Calculated properties

With a mean-field microkinetic model on rev-vdW-DF2 (worse than guessing on published processes), we obtain for thermal ALD of ZrAl3 on Al-terminated D023-ZrAl3(110) from ZrF4, then Al(CH3)3 (doses: 10 Pa for 2 s then 100 Pa for 10 s, with 5 s purges) (remark: this model missed its lab check; saturation is unsure, as dense layers rebuild the surface; no growth of ZrAl3, with solid C favoured; that may be false, as this functional puts deposition too far uphill) a net Al gain per ALD cycle at a substrate temperature of 300 °C of 0.00 atoms/nm² and a net Zr gain per ALD cycle at a substrate temperature of 300 °C of 0.00 atoms/nm².

Calculations on an O atom (neighbours Ga at 1.92 Å (which has 4 O), Zn at 2.00 Å (4 O), Zn at 2.01 Å (4 O), Zn at 2.15 Å (4 O); 3.04 Å from the defect) at an O vacancy (charge 0; the missing O was bonded to 2 Ga and 1 Zn; nearest metals Ga at 1.7 Å, Zn at 1.9 Å, Ga at 2.9 Å, Ga at 3.0 Å and Ga at 3.6 Å) in amorphous Ga-Zn oxide (Ga:Zn = 1:1) (1 eV broadening, energy scale calibrated to ZnO's measured peak) with LAK with a full core hole on r2SCAN geometries (remark: not checked against measurements; a learned potential made the glass; includes a lasting rearrangement of the glass) yield an absolute height of the 1st of 3 peaks in the oxygen K-edge absorption spectrum of 1.17 Mb, an O K-edge absorption cross section at the 2nd of 3 peaks of 1.12 Mb and an O K-edge absorption cross section at the 3rd of 3 peaks of 0.45 Mb.

Calculations on an O vacancy near the interface of amorphous HfO2 on amorphous InGaZn4O7 (0.6 Å into the amorphous InGaZn4O7 from interface 1) with TASK (remark: one site in one model; the glass itself may hold the carrier; the defect moves or rebonds away from this site; a lower state of another sort isn't counted; a lower structure may be missing; the same calculation in HSE06 missed its lab check) yield a +2/0 trap level above the valence band edge of amorphous InGaZn4O7 of 2.10 eV.

Calculations on Te on Si's site next to Te on Si's site in diamond cubic Si (Fd-3m) (charge +2, atom: Te with 3 Si at 2.58 Å, part of the defect) with PBEsol ΔSCF on r2SCAN geometries (remark: such values missed their lab check, which had only other elements; one k-point can split like atoms by about 0.3 eV) yield a Te 3d BE shift referenced to the tellurium-on-silicon defect with charge +2 of -0.70 eV.

With GGA-PBEsol, we obtain for the Al(111) surface under 1.5% biaxial compression a work function of 4.2 eV.

Calculations on an In atom (bonded to 5 O; 3.03 Å from the defect) at an O vacancy holding two H (charge +2; as one H on metal and a hydroxyl; the missing O was bonded to 3 In; nearest metals In at 1.9 Å, In at 2.3 Å, In at 2.7 Å, Zn at 3.3 Å and Zn at 3.4 Å) in amorphous ternary oxide containing indium and zinc in a mole ratio of 1 to 1 with r²SCAN (remark: not checked against measurements; a learned potential made the glass; includes a lasting rearrangement of the glass; without the cell's charged background, about 0.2 eV higher per unit of positive charge; with the core hole its sign may differ) yield an In 1s binding energy shift without final-state effects, relative to the In average in the defect-free film of 0.36 eV and a change in the atom's initial-state In 1s binding energy on introducing the defect of 0.05 eV.

Calculations on an adatom of Al on the S face on free-standing monolayer WSSe (Janus 2H) with r2SCAN+rVV10 (remark: depends on the cell's size; not checked against measurements) yield a neutral defect formation energy referenced to fcc Al of 2.34 eV.

With r²SCAN, we obtain for an H atom (of a hydroxyl; nearest O at 0.993 and 1.68 Å; its O has Zn at 2.06 Å (which has 4 O), In at 2.17 Å (6 O), In at 2.36 Å (4 O)) at interstitial H (charge -1; as a hydroxyl; nearest metals In at 2.6 Å, Zn at 2.6 Å, Zn at 2.6 Å, In at 2.7 Å and In at 2.8 Å) in amorphous In-Ga-Zn-O (In:Ga:Zn = 2:1:2) (remark: such values missed their lab check, which had only other elements; a learned potential made the glass; it may ionize in a larger cell; metals trap two of the electrons, and in HSE06 such forms are almost never as stable as charge +1) an electric quadrupole coupling constant C_Q of the ²H nucleus of 0.209 MHz and an electric field gradient asymmetry parameter of 0.02.

Calculations on a La-on-Al substitution next to a Ca-on-Al substitution (La_Al–Ca_Al) in alpha-Al2O3 (minimum-energy configuration at every charge state) with r²SCAN (remark: not checked against measurements) yield an acceptor level (0/-) above Ev of 0.99 eV, a pressure coefficient of the (0/-1) transition level relative to the valence band maximum of 7 meV/GPa and a pressure coefficient of the depth of the (0/-1) charge transition level below the conduction band edge of 43 meV/GPa.

With r²SCAN, we obtain for S_P at the P core of the 30° Shockley partial dislocation in GaP (F-43m) (Burgers vector 1/6⟨112⟩, line along ⟨110⟩, glide plane (111), core structure: glide set, with its core atoms paired along the line, one defect per 15.4 Å of line) a dNN(S), bulk, q = +1 of 2.45 Å and a q_Löwdin(S), bulk, defect charge +1 of -0.10 e.

Calculations on Mg on Hf's site next to Ta on Hf's site in HfZrO4 (Pc) (polar orthorhombic phase, Hf and Zr in alternate (001) planes, charge -2, spin 1/2, about C1 symmetry, nucleus: Zr with 7 O at 2.04 to 2.27 Å, 3.41 Å from the atom with the most spin) with r2SCAN on HSE06 geometries yield a spin density integrated over the atom's Voronoi cell of 0.018 electrons.

Calculations on an unsupported (110) thin film of fluorite-structured CeO2 (Fm-3m) with 8 cation layers (top and bottom surfaces each with 1 × (3 O exchanged for 2 N) per 42 Å² cell) with HSE06 on r2SCAN+rVV10 geometries (remark: not checked against measurements; the k-mesh can miss a band edge) yield an energy from the valence band maximum to the vacuum level (average of both surfaces) of 4.77 eV, an electron affinity E_vac − EC (avg. of both sides) of 1.89 eV and a calculated band gap Eg (counting any surface states) of 2.9 eV.

Calculations on an ordered monolayer of C6H6O (R-OH → RO* + H*, R = phenyl, H* on a surface anion) on clean wurtzite ZnO(10-10) (molecular coverage 2.98 nm⁻², 1 per periodic cell) with rev-vdW-DF2 (remark: this kind of calculation missed its lab check) yield a z_max(molecules) − z_max(uncoated surface), excluding H atoms of 3.4 Å.

With rev-vdW-DF2, we obtain for the transition state for diffusion of P into the Si/Ti-terminated TiSi(210) surface (axes b < c < a, 1.0 P atoms/nm², between its most stable site on the surface and that up to 2.15 Å deep) (remark: the saddle leads to a state with a displaced host atom) a maximum host-atom displacement Δr_max of 0.46 Å and a lattice distortion energy of the host of 1.62 eV.

Calculations on gaseous Co(SiH3)(CO)3⁺ (doublet, rearranged, cation of: tricarbonyl(silyl)cobalt) with ωB97X-D3(BJ) yield a R_Co–Si of 2.392 Å and a d_min(Co–C) of 1.852 Å.

With harmonic transition-state theory on r2SCAN+rVV10//rev-vdW-DF2, we obtain for the elementary step HCOOH(ad) → COOH(ad) + H(ad) on acac-modified Ir(111) (ligand density 3.1 nm⁻²) (1.61 nm² cell, acac: acetylacetonate) (remark: the same calculation in rev-vdW-DF2 missed its lab check on clean surfaces' barriers; the layer rearranges into a lower form than its reference; the layer has a lower arrangement that the search missed; counts from the reactant's rearranged layer; the top may be too high, as its layer is in a higher form than the reactant's; the search may have missed a lower arrangement of the layer) a log10 of the forward rate constant in s⁻¹ at 200 °C of 8.1, a log10 of the forward rate constant in s⁻¹ at 300 °C of 8.6 and a log10 of the forward rate constant in s⁻¹ at 400 °C of 9.0.